First-principles data

- PbSnMoO6 (P312): GGA-PBE volume per atom 14.9 A^3/atom
- C8 Si7 Ti1 (P3m1), -1.5% (0001) biaxial strain: LDA volume per atom 10.2 A^3/atom
- Cu1 Sc1 Se4 Zn2 (I-42m), -1% (001) biaxial strain: GGA-PBE volume per atom 23.9 A^3/atom
- InBSb2 (R3m): PET-OMAD-S (machine-learned potential) volume per atom 25.1 A^3/atom
- ordered Hf0.4Ti0.6O2 (C2/m): MACE-MPA-0 (machine-learned potential) volume per atom 10.0 A^3/atom
- ordered ZnS0.625Se0.375 (P3m1): Stillinger-Weber (force field) volume per atom 21.0 A^3/atom
- Mo1 Nb1 O5 (Amm2), [001] axis strained uniaxially by -0.5%: GGA-PBEsol volume per atom 13.3 A^3/atom
- Al8N5P3 (P3m1): PET-OMat-S (machine-learned potential) volume per atom 13.8 A^3/atom